Simulation summary

Ni(iPr-amd)2* → Ni(CH₃CH(CH₃)NC(CH₃)NC(CH₃)CH₃)(iPr-amd)* + H* on Al/Ni-terminated NiAl(110) in the presence of 1.8 preadsorbed CH₃CH(CH₂)CH₃ per nm², 1.64 nm² cell, iPr-amd: N,N'-diisopropylacetamidinate
functional: harmonic transition-state theory on rev-vdW-DF2
remark: this method missed its lab check on clean surfaces' barriers; may be too fast, as any rise to the separated fragments isn't counted
log10 k_fwd (s⁻¹) at 200 °C: 3.1
log10 k_fwd (s⁻¹) at 300 °C: 5.0
log10 k_fwd (s⁻¹) at 400 °C: 6.4